KTaO$_3$(110) (Pm$\bar{3}$m)/SrF$_2$(110) (Fm$\bar{3}$m) heterointerface by r2SCAN+rVV10 with HSE06 band edges -> valence band offset ΔE$_v$ (positive if lower in the substrate) 2.32 eV, conduction band offset ΔE$_c$ (positive if lower in the substrate) -3.32 eV
CaF$_2$(110) (Fm$\bar{3}$m)/CdTe(110) (F$\bar{4}$3m) heterointerface by r2SCAN+rVV10 with HSE06 band edges -> valence band offset ΔE$_v$ (positive if lower in the substrate) -4.54 eV, conduction band offset ΔE$_c$ (positive if lower in the substrate) 3.66 eV
CdSnAs$_2$(110) (I$\bar{4}$2d)/BaSnO$_3$(110) (Pm$\bar{3}$m) heterointerface by r2SCAN+rVV10 with HSE06 band edges -> valence band offset ΔE$_v$ (positive if lower in the substrate) 2.97 eV
SrO(100) (Fm$\bar{3}$m)/KF(100) (Fm$\bar{3}$m) heterointerface, fit 2 by r2SCAN+rVV10 with HSE06 band edges -> valence band offset ΔE$_v$ (positive if lower in the substrate) 3.51 eV, conduction band offset ΔE$_c$ (positive if lower in the substrate) -0.117 eV
CaZrO$_3$(010) (Pnma)/BaTiO$_3$(100) (P4mm) heterointerface by r2SCAN+rVV10 with HSE06 band edges -> valence band offset ΔE$_v$ (positive if lower in the substrate) -0.530 eV, conduction band offset ΔE$_c$ (positive if lower in the substrate) 1.82 eV
SrO$_2$(001) (I4/mmm)/PbF$_2$(111) (Fm$\bar{3}$m) heterointerface by r2SCAN+rVV10 with HSE06 band edges -> valence band offset ΔE$_v$ (positive if lower in the substrate) 1.47 eV, conduction band offset ΔE$_c$ (positive if lower in the substrate) 0.745 eV
AgBr(110) (Fm$\bar{3}$m)/TaON(111) (P2$_1$/c) heterointerface by r2SCAN+rVV10 with HSE06 band edges -> valence band offset ΔE$_v$ (positive if lower in the substrate) 0.996 eV, conduction band offset ΔE$_c$ (positive if lower in the substrate) -0.137 eV
Gd$_3$NbO$_7$(010) (Cmcm)/RbCl(100) (Fm$\bar{3}$m) heterointerface by r2SCAN+rVV10 with HSE06 band edges (remark: 4f levels left out) -> valence band offset ΔE$_v$ (positive if lower in the substrate) 0.524 eV, conduction band offset ΔE$_c$ (positive if lower in the substrate) -1.51 eV
Fd-3m Ge(111) on Fm-3m K2O(111) by r2SCAN+rVV10 with HSE06 band edges -> valence band offset ΔE$_v$ (positive if lower in the substrate) 0.861 eV, conduction band offset ΔE$_c$ (positive if lower in the substrate) -1.68 eV
MgRh$_2$O$_4$(100) (Fd$\bar{3}$m)/MgO(100) (Fm$\bar{3}$m) heterointerface by r2SCAN+rVV10 with HSE06 band edges -> valence band offset ΔE$_v$ (positive if lower in the substrate) 0.457 eV, conduction band offset ΔE$_c$ (positive if lower in the substrate) -3.12 eV
HfSiO$_4$(100) (I4$_1$/amd)/Y$_2$SiO$_5$(10$\bar{1}$) (C2/c) heterointerface by r2SCAN+rVV10 with HSE06 band edges -> valence band offset ΔE$_v$ (positive if lower in the substrate) -0.217 eV, conduction band offset ΔE$_c$ (positive if lower in the substrate) 0.513 eV
Ta$_3$N$_5$(001) (Cmcm)/B$_6$P(01$\bar{1}$2) (R$\bar{3}$m) heterointerface by r2SCAN+rVV10 with HSE06 band edges -> valence band offset ΔE$_v$ (positive if lower in the substrate) -0.816 eV, conduction band offset ΔE$_c$ (positive if lower in the substrate) -1.78 eV
MgO(100) (Fm$\bar{3}$m)/RbAu(110) (Pm$\bar{3}$m) heterointerface by r2SCAN+rVV10 with HSE06 band edges -> valence band offset ΔE$_v$ (positive if lower in the substrate) -3.08 eV, conduction band offset ΔE$_c$ (positive if lower in the substrate) 3.44 eV
RbNdSe$_2$(10$\bar{1}$4) (R$\bar{3}$m)/BaAgSb(11$\bar{2}$0) (P6$_3$/mmc) heterointerface by r2SCAN+rVV10 with HSE06 band edges (remark: 4f levels left out) -> valence band offset ΔE$_v$ (positive if lower in the substrate) -2.05 eV, conduction band offset ΔE$_c$ (positive if lower in the substrate) 0.108 eV
Lu$_2$Ti$_2$O$_7$(110) (Fd$\bar{3}$m)/BeTe(110) (F$\bar{4}$3m) heterointerface by r2SCAN+rVV10 with HSE06 band edges -> valence band offset ΔE$_v$ (positive if lower in the substrate) -3.58 eV, conduction band offset ΔE$_c$ (positive if lower in the substrate) -1.69 eV
R-3m NaHoS2(10-11) on Pnma Ca2Si(001) by r2SCAN+rVV10 with HSE06 band edges (remark: 4f levels left out) -> valence band offset ΔE$_v$ (positive if lower in the substrate) -2.78 eV, conduction band offset ΔE$_c$ (positive if lower in the substrate) -0.350 eV
AgCuS(110) (Cmcm)/La$_3$TaO$_7$(100) (Cmcm) heterointerface, fit 3 by r2SCAN+rVV10 with HSE06 band edges -> valence band offset ΔE$_v$ (positive if lower in the substrate) 1.73 eV, conduction band offset ΔE$_c$ (positive if lower in the substrate) -2.07 eV
YInO$_3$(11$\bar{2}$0) (P6$_3$cm)/MoTe$_2$(0001) (P6$_3$/mmc) heterointerface by r2SCAN+rVV10 with HSE06 band edges -> valence band offset ΔE$_v$ (positive if lower in the substrate) -1.25 eV, conduction band offset ΔE$_c$ (positive if lower in the substrate) 1.11 eV
MoSe$_2$(0001) (P6$_3$/mmc)/Ge(100) (Fd$\bar{3}$m) heterointerface by r2SCAN+rVV10 with HSE06 band edges -> valence band offset ΔE$_v$ (positive if lower in the substrate) -0.946 eV, conduction band offset ΔE$_c$ (positive if lower in the substrate) -0.216 eV
BiVO$_4$(010) (C2/c)/BaO$_2$(001) (I4/mmm) heterointerface by r2SCAN+rVV10 with HSE06 band edges -> valence band offset ΔE$_v$ (positive if lower in the substrate) -1.74 eV, conduction band offset ΔE$_c$ (positive if lower in the substrate) -2.45 eV
F-43m InAs(110) on Cc Cu2SiSe3(010) by r2SCAN+rVV10 with HSE06 band edges -> valence band offset ΔE$_v$ (positive if lower in the substrate) 0.00195 eV, conduction band offset ΔE$_c$ (positive if lower in the substrate) -1.12 eV
BiSe$_2$(10$\bar{1}$) (C2/m)/KN$_3$(001) (I4/mcm) heterointerface by r2SCAN+rVV10 with HSE06 band edges -> valence band offset ΔE$_v$ (positive if lower in the substrate) 1.70 eV, conduction band offset ΔE$_c$ (positive if lower in the substrate) -2.87 eV
HfO$_2$(111) (Fm$\bar{3}$m)/KAuO$_2$(011) (Pmmm) heterointerface by r2SCAN+rVV10 with HSE06 band edges -> valence band offset ΔE$_v$ (positive if lower in the substrate) -0.678 eV, conduction band offset ΔE$_c$ (positive if lower in the substrate) 1.85 eV
Ba$_3$Nb$_2$O$_8$(01$\bar{1}$2) (R$\bar{3}$m)/RbNdSe$_2$(0001) (R$\bar{3}$m) heterointerface by r2SCAN+rVV10 with HSE06 band edges (remark: 4f levels left out) -> valence band offset ΔE$_v$ (positive if lower in the substrate) -2.53 eV, conduction band offset ΔE$_c$ (positive if lower in the substrate) 1.15 eV